DFT results

Compound; System; Functional; Remark; Result
the reaction W(CO)6* → W(CO)5* + CO* on W(110); -; r2SCAN+rVV10//rev-vdW-DF2; this method puts whole depositions too far uphill; reaction energy (each species adsorbed separately) -6.64 eV
splitting of Ti(C₂H₄)I₃* into TiI₃* and C₂H₄* on the Al₃Ti(110) surface with aluminum as the outermost layer; -; RPBE//rev-vdW-DF2; this method puts whole depositions too far uphill; reaction energy (each species adsorbed separately) 0.18 eV
amorphous TiO2 with 4.1 OH per nm², carrying the product of O-H* + Ru(PhEt)(Et-chd) → O-Ru(PhEt)(Et-chd·H)*; reaction Ru(PhEt)(Et-chd·H)* + H2 → RuH(PhEt)(Et-chd·H)* + H* (with that H on an atom that held the fragment), 1.46 nm² cell; r2SCAN+rVV10; "not checked against measurements; a product has no bond to the surface, and might desorb; one patch of a glass that a learned potential made; other bonds change too; the precursor's own reaction is doubtful"; reaction energy (from the separated reactants to the adsorbed products) -0.23 eV
Cl-passivated Si(100)-2×1 with each dimer atom bonded to one Cl; reaction SnCl4 → SnCl3* + Cl* (opening one of the surface's Si-Si bonds), slab cell with a surface area of 1.18 nm²; optB88-vdW//r2SCAN+rVV10; not checked against measurements; reaction energy (from the separated reactants to the adsorbed products) 1.03 eV
elementary step CH₂CHCH₂* + * → CH₂CCH₂* + H* on Cu(111); -; optB88-vdW//rev-vdW-DF2; not checked against measurements; reaction energy (each species adsorbed separately) 1.02 eV
elementary step COH* + * → CO* + H* on Mo(111); -; r2SCAN+rVV10//rev-vdW-DF2; not checked against measurements; reaction energy (each species adsorbed separately) -1.00 eV
the reaction Al(Me-amd)(CH3)* → Al(CH3)* + Me-amd* on Ru(0001); Me-amd: N,N'-dimethylacetamidinate; r2SCAN+rVV10//rev-vdW-DF2; this method puts whole depositions too far uphill; reaction energy (each species adsorbed separately) 0.09 eV
the reaction CH2N* → HCN* + H* on Co(0001); -; rev-vdW-DF2; not checked against measurements; reaction energy (each species adsorbed separately) -0.21 eV
reaction Al(C2H5)(EtCp)* → Al(C2H5)* + (EtCp)* on Al/Co-terminated CoAl(110); -; rev-vdW-DF2; "this method puts whole depositions too far uphill; the program warned about an electronic state"; reaction energy (each species adsorbed separately) 0.10 eV
a-Si₂N₂O; reaction Si-N + NH3 → Si-NH2 + H-N of one molecule with one Si-N bond, a single 1.69 Å bond taken as typical, Si under attack has 1 Si–O and 3 Si–N bonds, leaving N bridges 3 Si with angles of 90° and 156° to the attacked bond; r2SCAN on r2SCAN+rVV10 geometries; "the same calculation in r2SCAN+rVV10 missed its lab check on reaction energies; a learned potential made the glass; other bonds change too; the attacked bond doesn't fully break"; reaction energy (from the free gas and the empty glass, negative if favourable) 1.89 eV
a-HfO₂ with a surface OH coverage of 6.7 per nm²; reaction OH* + pyrrole → NC4H4* + H2O, slab cell with a surface area of 1.19 nm²; ωB97M-V//r2SCAN+rVV10; "not checked against measurements; one patch of a glass that a learned potential made"; "reaction energy (from the separated reactants to the adsorbed products) -0.48 eV; reaction energy (from the separated reactants to the separated products) 0.61 eV; reaction energy (from the separated reactants to the separated products, with the surface annealed) 0.14 eV; desorption energy of the gaseous product 1.09 eV"
the reaction CH3C(O)2CHC(CH3)O* → acac* + O* on Ni(111); acac: acetylacetonate; rev-vdW-DF2; not checked against measurements; reaction energy (each species adsorbed separately) -1.05 eV
densified amorphous SiO2; reaction Si-O + HF → Si-F + H-O of one molecule with one Si-O bond, at one 1.63 Å bond picked as typical, with the attacked Si bonded to 4 O, and the leaving O to 2 Si at an angle of 131° to the bond; rev-vdW-DF2 on r2SCAN+rVV10 geometries; "the same calculation in r2SCAN+rVV10 missed its lab check on reaction energies; the glass is a bond-switching model"; reaction energy (from the free gas and the empty glass, negative if favourable) 0.48 eV
reaction MoH* + H* → Mo* + H2* on Mo/N-terminated β-Mo2N(001); -; r2SCAN+rVV10//rev-vdW-DF2; this method puts whole depositions too far uphill; reaction energy (each species adsorbed separately) 0.60 eV
the reaction CHNH* → CH* + NH* on Si-terminated CoSi2(111); -; RPBE//rev-vdW-DF2; not checked against measurements; reaction energy (each species adsorbed separately) 0.97 eV
dissociation of adsorbed ScI₃ into adsorbed ScI₂ and I on the Al/Sc-terminated Al₃Sc(111) surface; -; RPBE//rev-vdW-DF2; this method puts whole depositions too far uphill; reaction energy (each species adsorbed separately) 0.59 eV